First-principles data

crystal & functional & result \\
\hline
F$\bar{4}$3m SiGe (110)/P4mm PbTiO$_{3}$ (100) heterojunction & r²SCAN+rVV10 with HSE06 band edges & VBO (SiGe relative to PbTiO$_{3}$) 2.23 eV; CBO (SiGe relative to PbTiO$_{3}$) 0.379 eV \\
Fm$\bar{3}$m CdF$_{2}$ (110)/Pmc2$_{1}$ AlInN$_{2}$ (100) [wurtzite (11-20)] heterojunction & r²SCAN+rVV10 with HSE06 band edges & VBO (CdF$_{2}$ relative to AlInN$_{2}$) -3.71 eV; CBO (CdF$_{2}$ relative to AlInN$_{2}$) -0.998 eV \\
Fm$\bar{3}$m Na$_{2}$S (110)/F$\bar{4}$3m GaP (110) heterojunction, fit 2 & r²SCAN+rVV10 with HSE06 band edges & VBO (Na$_{2}$S relative to GaP) -1.74 eV; CBO (Na$_{2}$S relative to GaP) -0.364 eV \\
Fm-3m LiF(100) on Fm-3m SrO(100) & r²SCAN+rVV10 with HSE06 band edges & VBO (LiF relative to SrO) -3.61 eV; CBO (LiF relative to SrO) 3.46 eV \\
Fm-3m SrF2(111) on Immm Sr2PdO3(001) & r²SCAN+rVV10 with HSE06 band edges & VBO (SrF$_{2}$ relative to Sr$_{2}$PdO$_{3}$) -4.78 eV; CBO (SrF$_{2}$ relative to Sr$_{2}$PdO$_{3}$) 2.26 eV \\
P6$_{3}$/mmc MoS$_{2}$ (0001)/P6$_{3}$/mmc Al$_{5}$C$_{3}$N (0001) heterojunction & r²SCAN+rVV10 with HSE06 band edges & VBO (MoS$_{2}$ relative to Al$_{5}$C$_{3}$N) -0.261 eV; CBO (MoS$_{2}$ relative to Al$_{5}$C$_{3}$N) -1.12 eV \\
P4$_{2}$/mnm CoF$_{2}$ (100)/P4$_{1}$2$_{1}$2 TeO$_{2}$ (100) heterojunction & r²SCAN+rVV10 with HSE06 band edges & VBO (CoF$_{2}$ relative to TeO$_{2}$) -0.480 eV; CBO (CoF$_{2}$ relative to TeO$_{2}$) 0.361 eV \\
P6$_{3}$mc ZnO (0001)B/R3m MoS$_{2}$ (0001) heterojunction, fit 2 & r²SCAN+rVV10 with HSE06 band edges & VBO (ZnO relative to MoS$_{2}$) 0.0682 eV; CBO (ZnO relative to MoS$_{2}$) 1.18 eV \\
Pm$\bar{3}$m KTaO$_{3}$ (110)/Imma SiB$_{3}$ (110) heterojunction & r²SCAN+rVV10 with HSE06 band edges & VBO (KTaO$_{3}$ relative to SiB$_{3}$) -3.08 eV; CBO (KTaO$_{3}$ relative to SiB$_{3}$) -1.84 eV \\
Fm-3m NaF(100) deposited on Fm-3m Tl2PtCl6(100) & r²SCAN+rVV10 with HSE06 band edges & VBO (NaF relative to Tl$_{2}$PtCl$_{6}$) -1.42 eV; CBO (NaF relative to Tl$_{2}$PtCl$_{6}$) 4.86 eV \\
Fm-3m SrF2(110) on P42/mnm GeO2(110) & r²SCAN+rVV10 with HSE06 band edges & VBO (SrF$_{2}$ relative to GeO$_{2}$) -0.902 eV; CBO (SrF$_{2}$ relative to GeO$_{2}$) 4.42 eV \\
P6$_{3}$mc CdS (11$\bar{2}$0)/Fm$\bar{3}$m Na$_{2}$Se (110) heterojunction, fit 3 & r²SCAN+rVV10 with HSE06 band edges & VBO (CdS relative to Na$_{2}$Se) -0.398 eV; CBO (CdS relative to Na$_{2}$Se) -1.15 eV \\